Calculated properties

## Hf2TaS3Se3, V substituting for Ta in a sheet, 25% V
r²SCAN results
DOS within ~0.4 eV of EF: 0.326 states/eV per atom
spin polarization around the Fermi energy: -1.26 %
net spin magnetic moment per cell: 2.097 μ_B
highest spin magnetic moment among all atomic sites: 2.255 μ_B

## Be4CdTe5 (100) in I-4m2, 4.1 Å film
r²SCAN results
ionization energy: 5.10 eV

## thortveitite-type Sc2Ge2O7 in C2/m, V substituting for Ge, 12.5% V
HSE06 results
lattice parameter a: 6.502 Å
lattice constant b: 8.753 Å
c-axis length: 4.936 Å
⟨d⟩ from the doped site to its 4 NNs: 1.795 Å
per-atom volume change ΔV/V0: 0.116 %

## SnTeS4 in Pmn21, 2D slab, 2 layers
LDA results
electron effective mass: 0.45 m₀